Calculated properties

formula; symmetry; method; remark; longitudinal acoustic velocity (polycrystalline average) [km s⁻¹]; aggregate shear-wave velocity VS [km s⁻¹]; Debye characteristic temperature from elastic data [K]; lab value
Al1 B2 Ga3 P6; Pm, monoclinic; SevenNet-0+D3(BJ) (machine-learned potential); -; 6.198; 3.064; 399.6; -
Ge1 Si4 Sn1; Imm2, orthorhombic; DFT (PBE); -; 6.148; 3.707; 427.1; -
cubic mercury telluride; -; DFT-LDA; doubtful; 2.788; 1.221; 127.7; longitudinal speed of sound = 2.76 km/s (298 K), Debye temperature = 147.5 K (calorimetric, limit T to 0 K)
ordered SrSe0.75S0.25; Pm-3m, cubic; DFT (PBEsol); -; 4.455; 2.624; 281.5; -
C7 Ge1 Si7 Sn1; R3m, rhombohedral; DFT-LDA; -; 9.144; 5.468; 789.8; -
zinc blende aluminum arsenide; F-43m, cubic; GFN1-xTB (tight binding); -; 5.177; 2.654; 317.5; longitudinal speed of sound = 5.7 km/s (approximate, derived from GaAs/AlAs superlattice line frequencies with elastic model, along growth axis, Raman folded acoustic phonons), Debye temperature = 417 K (sphalerite)
B4 N1 P3; Cm, monoclinic; MACE-MPA-0 (machine-learned potential); -; 9.970; 5.631; 849.3; -
Au1 Co3; Pm-3m, cubic; EAM (force field); -; 4.458; 2.079; 299.4; -
Li3 Nb1 S1 Te3; R3m, rhombohedral; DFT (PBEsol); -; 2.130; 1.147; 119.7; -
Al1 As4 Ga5 Sb2; P1, triclinic; MACE-MPA-0+D3(BJ) (machine-learned potential); -; 4.494; 2.422; 276.8; -
Ge5 Si6 Sn1; P31m, trigonal; PET-OMat-S (machine-learned potential); -; 5.786; 3.474; 403.2; -
zinc blende boron arsenide; -; PBE+D3; -; 7.626; 4.966; 676.5; Debye temperature = 800 K (zincblende)